PBEsol predicts that the neutral Sc self-interstitial in Sc-Ga-Bi compound Sc10Ga3Bi3 (space group P-62m, hexagonal) (vs. pure elements, 32 atoms/cell) has an E_form of 1.89 eV.